First-principles data

Compound  System  Theory  Remark  E_seg at the most stable site (reference: most stable site in bulk Mo, negative = bound) [eV]
C at the Σ9 (221)[1-10] symmetric tilt grain boundary in bcc Mo  boundary loaded with 1.12 solute atoms per nm²  DFT-PBEsol  the same calculation in r2SCAN missed its lab check  -2.19